DFT results

## a-Si0.7Al0.3O1.85/MoS2 monolayer stack
r²SCAN with hybrid band edges results
remark: a learned potential made the glass; this method failed its lab check
conduction band offset (Si0.7Al0.3O1.85 relative to MoS2): 3.076 eV
valence band offset (barrier for holes): 3.774 eV

## orthorhombic SiSe2(100)/orthorhombic Cu2ZnSiS4(110) heterojunction
r²SCAN+rVV10 with HSE06 band edges results
valence band discontinuity ΔEv (positive if higher in SiSe2): -0.90 eV
conduction band discontinuity ΔEc (positive if higher in SiSe2): -0.94 eV

## substitutional C on the As site at the TiN(001)/In0.5Ga0.5As(001) interface, sheet concentration of 1.44×10¹⁴ atoms/cm²
hybrid DFT (HSE06) results
remark: an idealized interface; the same calculation in r2SCAN failed its lab check on Si and Ge
site energy when replacing arsenic in the interior of In0.5Ga0.5As, with the main interface site taken as zero: 0.81 eV
energy relative to the main interface site (As site, third atomic layer of In0.5Ga0.5As): 0.00 eV

## largely disordered CaRe/a-ZrO2 interface, with 4.5 interfacial O atoms per nm²
DFT (r2SCAN) results
remark: a learned potential made the glass; this method failed its lab check
effective work function: 3.291 eV

## TiSi/GaN(000-1) stack
DFT (r2SCAN) results
specific interfacial energy: 0.16 J/m^2

## TiN(001)/NbB(010) interface
r²SCAN+rVV10 results
reversible work per unit area to separate the interface into two free surfaces: 2.65 J/m^2
adhesion work (no more than twice the surface energy of the metal): 2.65 J/m^2
contact angle: 61 deg
interfacial distance: 2.23 Å

## Zn0.125Cd0.5625Mg0.3125Se–ZnTe heterointerface (substrate: ZnTe(001))
HSE06 + spin-orbit coupling results
conduction band discontinuity ΔEc (positive if higher in ZnTe): 1.003 eV
valence band discontinuity ΔEv (positive if higher in Zn0.125Cd0.5625Mg0.3125Se): -0.980 eV
computed band gap of Zn0.125Cd0.5625Mg0.3125Se: 1.967 eV
computed band gap of ZnTe: 1.989 eV

## Fm-3m TaN(100) on P-62m SrP(10-10)
r²SCAN+rVV10 results
remark: this method failed a lab check: work of separation
work per unit area to separate the interface into two free surfaces: 1.61 J/m^2

## I4/mmm Bi2O2Se(101) on P-3m1 SnSe2(0001)
r²SCAN+rVV10 with HSE06 band edges results
valence band discontinuity ΔEv (positive if higher in Bi2O2Se): 0.73 eV

## Pm-3m CoGa(110) on P6/mmm LaCu2(10-11)
r²SCAN+rVV10 results
work per unit area to separate the interface into two free surfaces: 2.72 J/m^2
shortest interfacial contact distance: 2.36 Å
V_CPD: 1.84 eV

## film of cubic VH2(111) on trigonal Mg3Nb6O11(0001)
r²SCAN+rVV10 results
remark: this method failed a lab check: work of separation
work per unit area to separate the interface into two free surfaces: 1.19 J/m^2

## film of orthorhombic AuSn4(001) on hexagonal C(0001)
r²SCAN+rVV10 results
work per unit area to separate the interface into two free surfaces: 0.28 J/m^2
shortest interfacial contact distance: 3.58 Å
V_CPD: 0.09 eV

## CdTe–Mg0.375Hg0.625Te heterointerface (substrate: CdTe(001))
HSE06 + spin-orbit coupling results
conduction band discontinuity ΔEc (positive if higher in Mg0.375Hg0.625Te): -0.398 eV
valence band discontinuity ΔEv (positive if higher in CdTe): -0.101 eV
computed band gap of CdTe: 1.266 eV
computed band gap of Mg0.375Hg0.625Te: 0.767 eV

## film of cubic Fe3Al(111) on cubic AcH2(111)
r²SCAN+rVV10 results
work per unit area to separate the interface into two free surfaces: 2.64 J/m^2
shortest interfacial contact distance: 1.72 Å
V_CPD: 1.50 eV

## amorphous-SiO2/mostly crystalline HfO2 interface with an oxide layer of Sn and Mg in a 75:25 ratio
r²SCAN with HSE06's opening results
remark: a learned potential made the glass
computed slab band gap: 3.680 eV

## a-Ta0.8Zn0.2O2.2/GaN stack
dielectric-dependent PBE0 results
remark: a learned potential made the glass
computed insulator bandgap Eg: 5.658 eV

## RuB2/diamond(100) stack
DFT (r2SCAN) results
specific interfacial energy: 4.42 J/m^2

## ErSi/3C-SiC(110) stack
DFT (r2SCAN) results
specific interfacial energy: 2.05 J/m^2

## HfS2 monolayer contacted by TiN(100)
r²SCAN+rVV10 with HSE06 band edges results
remark: this method failed a lab check: a barrier's change between two contacts, against spectra
n-type SBH: 0.234 eV
p-type SBH: 1.819 eV

## β-Ga1.75Al0.25O3–β-Ga1.25Al0.75O3 heterointerface (substrate: β-Al0.5Ga1.5O3(001))
a dielectric-dependent hybrid + spin-orbit coupling results
remark: this method failed a lab check: barrier for holes
valence band discontinuity ΔEv (positive if higher in β-Ga1.75Al0.25O3): 0.061 eV

## tetragonal Ga2AsP(100) [zincblende (110)]/cubic BeTe(110) heterojunction
hybrid DFT (HSE06) results
remark: not checked against measurements
valence band discontinuity ΔEv (positive if higher in Ga2AsP): -0.05 eV
conduction band discontinuity ΔEc (positive if higher in Ga2AsP): -0.67 eV

## Mg0.875Cd0.125S–Cd0.125Zn0.875Se heterointerface (substrate: GaAs(001))
HSE06 + spin-orbit coupling results
conduction band discontinuity ΔEc (positive if higher in Cd0.125Zn0.875Se): -0.462 eV
valence band discontinuity ΔEv (positive if higher in Mg0.875Cd0.125S): -1.448 eV
computed band gap of Mg0.875Cd0.125S: 4.050 eV
computed band gap of Cd0.125Zn0.875Se: 2.139 eV

## rhombohedral PrAlO3(11-20)/rhombohedral GeTe(11-20) heterojunction
r²SCAN+rVV10 with HSE06 band edges results
remark: 4f levels left out
valence band discontinuity ΔEv (positive if higher in PrAlO3): -3.64 eV
conduction band discontinuity ΔEc (positive if higher in PrAlO3): 1.10 eV

## YNi3/In2AsP(110) stack
DFT (r2SCAN) results
specific interfacial energy: -0.27 J/m^2